r²SCAN predicts that an O atom (bonded to 3 In and 1 Ga; to 2 In and 1 Ga without the defect; 3.62 Å from the defect) at an O vacancy (charge 0; the missing O was bonded to 2 Ga and 1 Zn; nearest metals Zn at 1.4 Å, Ga at 1.6 Å, Ga at 2.6 Å, Ga at 3.2 Å and Zn at 3.5 Å) in amorphous InGaZnO₄ generated with a cooling rate of 3 K/ps (remark: not checked against measurements; a learned potential made the glass; with the core hole its sign may differ) has an initial-state ΔBE(O 1s) vs. the O mean in the defect-free film of 0.38 eV and an O 1s binding energy shift in the initial-state approximation, relative to the same atom without the defect of 0.33 eV.